Computed values

layered hexagonal (held flat) AlN with Y on 50% of the cation sites, stress-free, one quasi-random Al24Y24N48 cell
functional: r²SCAN+rVV10
average QTAIM atomic charge of Al: 2.47 e
average QTAIM atomic charge of Y: 1.97 e
average QTAIM atomic charge of N: -2.22 e